Computed values

| Formula | Symmetry | Case | Functional | Result |
|---|---|---|---|---|
| AlTaZrC | No. 156 | - | DFT-LDA | density of electronic states g(E) within roughly 0.4 eV on either side of the Fermi level 0.355 states/eV per atom |
| V3WO8 | No. 47 | - | rSCAN | density of electronic states g(E) within roughly 0.4 eV on either side of the Fermi level 0.401 states/eV per atom; DOS spin polarization near EF 86.37 %; max. atomic spin moment ms 1.629 Bohr magnetons |
| ordered Mo0.5W0.5N | No. 187 | ordered, space group P-6m2, 12% unlike pairs | DFT (PBE) | density of electronic states g(E) within roughly 0.4 eV on either side of the Fermi level 0.460 states/eV per atom |
| TaW3Se8 | Imm2 | - | GFN1-xTB (tight binding) | density of electronic states g(E) within roughly 0.4 eV on either side of the Fermi level 0.286 states/eV per atom |